Calculated properties

## NOSe2 (space group No. 2), external pressure of 2 GPa
r2SCAN+D3(BJ) results
remark: without LO-TO splitting
highest zone-center phonon frequency: 850 cm-1

## AlBe2CuS4 (space group No. 121)
GGA-PBEsol results
remark: without LO-TO splitting
highest zone-center phonon frequency: 569 cm-1

## InHf2Ti (space group P4/mmm)
PET-MAD-S 1.6 (machine-learned potential) results
remark: without LO-TO splitting
highest zone-center phonon frequency: 215 cm-1

## Al4InPSb4 (space group No. 160)
GGA-PBEsol results
remark: without LO-TO splitting
highest zone-center phonon frequency: 412 cm-1

## AlCuGaTi (space group No. 47)
GGA-PBEsol results
remark: without LO-TO splitting
highest zone-center phonon frequency: 366 cm-1

## InNi2Pt3 (space group No. 123), in the Pt3Ni2Au lattice
r²SCAN results
remark: doubtful; without LO-TO splitting
highest zone-center phonon frequency: 235 cm-1

## AuNiTaTi (space group No. 99)
SevenNet-l3i5 (machine-learned potential) results
remark: without LO-TO splitting
highest zone-center phonon frequency: 238 cm-1

## CuIn (space group No. 194)
DFT-LDA results
remark: without LO-TO splitting
highest zone-center phonon frequency: 256 cm-1

## GaCl (space group Cmcm), +1.6% uniaxial strain along [001], other dimensions held
PET-OMat-S+D3(BJ) (machine-learned potential) results
remark: doubtful: it relaxed to a cell whose proportions differ from the given one's by over 8%; without LO-TO splitting
highest zone-center phonon frequency: 306 cm-1

## GeO6SnZn2 (space group No. 146)
GGA-PBEsol results
remark: without LO-TO splitting
highest zone-center phonon frequency: 637 cm-1

## AlBiO6Sr2 (space group No. 87)
SevenNet-0 (machine-learned potential) results
remark: without LO-TO splitting
highest zone-center phonon frequency: 630 cm-1

## AuCs2F6K (space group No. 225), in the Cs2KCuF6 lattice
GGA-PBEsol results
remark: doubtful: the cells may be in different spin or electronic states, so their differences needn't come from the stated change; without LO-TO splitting
highest zone-center phonon frequency: 520 cm-1

## Pb3Se3SnTe (space group No. 160)
GGA-PBEsol results
remark: without LO-TO splitting
highest zone-center phonon frequency: 153 cm-1

## CGeSi3Sn5 (space group No. 8)
PET-OMat-S (machine-learned potential) results
remark: without LO-TO splitting
highest zone-center phonon frequency: 522 cm-1

## ordered Zn0.25Hg0.75Te (space group No. 38)
N12 results
remark: without LO-TO splitting
highest zone-center phonon frequency: 153 cm-1

## BiInO8Ta2 (space group No. 2)
HSE results
remark: without LO-TO splitting
highest zone-center phonon frequency: 887 cm-1

## C6Ta5Zr (space group No. 164)
PET-OMat-S (machine-learned potential) results
remark: without LO-TO splitting
highest zone-center phonon frequency: 667 cm-1

## CuFSrTe (space group No. 129)
r²SCAN results
remark: doubtful: two programs disagree under PBEsol; without LO-TO splitting
highest zone-center phonon frequency: 272 cm-1

## ordered In0.5Al0.5P (space group No. 156), (0001) in-plane biaxial strain of +1.5%
r²SCAN results
remark: without LO-TO splitting
highest zone-center phonon frequency: 412 cm-1

## Al3NiTa2 (space group No. 166)
GGA-PBEsol results
remark: without LO-TO splitting
highest zone-center phonon frequency: 554 cm-1

## As2CaCo2 (space group No. 164)
r²SCAN results
remark: without LO-TO splitting
highest zone-center phonon frequency: 285 cm-1

## FeNi3Al4 (space group P4/mmm), -1.2% biaxial strain in the (100) plane
r²SCAN results
remark: without LO-TO splitting
highest zone-center phonon frequency: 400 cm-1

## Ca2LiPSe (space group No. 123), -4.5% equibiaxial strain in (001), other strain components zero
GGA-PBEsol results
remark: without LO-TO splitting
highest zone-center phonon frequency: 714 cm-1

## Co2TaSi2 (space group I4/mmm)
r²SCAN results
remark: without LO-TO splitting
highest zone-center phonon frequency: 579 cm-1